When H interstitial in amorphous In-Ga-Zn-O (In:Ga:Zn = 1:1:2) (162-atom cell, configuration 4, Fermi energy at the conduction band edge, ½H2 reference) is calculated with r2SCAN (remark: a learned potential made the glass; the activation energy is too high, to judge by measurements), the E_f + Em (lowest formation energy, long-range migration barrier), q = +1 is -0.06 eV.
When H at an interstitial site in amorphous Ga-Zn oxide (Ga:Zn = 2:1 at. ratio) (168-atom cell, configuration 7, Fermi energy at the conduction band edge, ½H2 reference) is calculated with DD-PBE0 (remark: a learned potential made the glass; the activation energy is too high, to judge by measurements), the E_f + Em (lowest formation energy, long-range migration barrier), q = +1 is 1.27 eV.
When H interstitial in amorphous In-Ga-Zn-O (In:Ga:Zn = 1:1:4) (156-atom cell, configuration 5, Fermi energy at the conduction band edge, ½H2 reference) is calculated with HSE06 (remark: a learned potential made the glass; the activation energy is too high, to judge by measurements), the E_f + Em (lowest formation energy, long-range migration barrier), q = +1 is 0.36 eV.
When a-SnO2 with interstitial H (156-atom cell, configuration 5, Fermi energy at the conduction band edge, ½H2 reference) is calculated with HISS (remark: a learned potential made the glass; the activation energy is too high, to judge by measurements on In-Ga-Zn oxides), the E_f + Em (lowest formation energy, long-range migration barrier), q = +1 is -0.17 eV.